Simulation summary

r2SCAN meta-GGA gives W on In's site next to a vacancy of Zn in InGaZnO4 in P2/m (Ga and Zn ordered in rows, charge +1, on the In site with 6 O at 2.17 to 2.23 Å) a Bader partial charge q on one zinc atom lying 4.3 Å from the defect center of 1.33 e, a Bader partial charge q on one gallium atom lying 4.4 Å from the defect center of 1.94 e and a Bader partial charge q on one zinc atom lying 4.4 Å from the defect center of 1.35 e.
r2SCAN on r2SCAN+rVV10 geometries gives a surface Zn atom (bonded to 3 O, and to Cl of the adsorbate; level with the adsorbate-free surface's top heavy atom; one of 4 alike) beside the adsorbed product of the step HfCl4 → HfCl3* + Cl* on clean wurtzite ZnO(10-10) (coverage 0.75 × 10¹⁴ cm⁻²) (remark: the product may have lower forms) a net Bader charge of the zinc atom in the ground state of 1.24 e, a Q_Bader of Zn (final state, incl. core-hole charge) of 1.83 e and a highest minus lowest initial-state Zn 2p3/2 core-level shift (CLS) among like atoms of 0.65 eV.
r2SCAN meta-GGA gives an extra Zn atom in organosilicate glass (SiCOH) with CH2 as a quarter of its bridges (charge 0, mean over cells) (remark: the glass is a bond-switching model) a QTAIM charge of Zn at the transition state of migration of 0.66 e, a N↑ − N↓ at the saddle point of migration of 0 μ_B, a d_NN(Zn) at the migration transition state of 1.52 Å and a strain energy of the glass at the transition state of migration of 4.15 eV.
r2SCAN+rVV10 gives one Zn atom on free-standing pristine graphene (where it lands) an atoms-in-molecules (AIM) charge on Zn of 0.02 e, a Hirshfeld spin moment of Zn of 0.00 μ_B, a total magnetic moment of 0 μ_B and a distance of closest approach between Zn and C atoms of 3.54 Å.
r2SCAN+rVV10 gives one Zn atom on free-standing monolayer 1H-MoS2 with a vacancy of one Mo and all its six S neighbours (where it lands) an atoms-in-molecules (AIM) charge on Zn of -0.08 e, a Hirshfeld spin moment of Zn of 0.00 μ_B, a total magnetic moment of 0 μ_B and a distance of closest approach between Zn and Mo atoms of 2.99 Å.
r2SCAN meta-GGA gives Zn interstitial in a-Al2O3 (charge +2 e, most stable site in each amorphous cell, cell-averaged) (remark: a learned potential made the glass) an atoms-in-molecules (AIM) charge on Zn of 1.33 e and a total magnetic moment of 0 μ_B.
r2SCAN+rVV10 gives one Zn atom on free-standing monolayer h-BN with a 21.8° tilt boundary of pentagons and heptagons, with N-N bonds (where it lands from above) an atoms-in-molecules (AIM) charge on Zn of 0.04 e, a Hirshfeld spin moment of Zn of 0.00 μ_B, a total magnetic moment of 0 μ_B, a distance of closest approach between Zn and N atoms of 3.34 Å and a distance of closest approach between Zn and B atoms of 3.38 Å.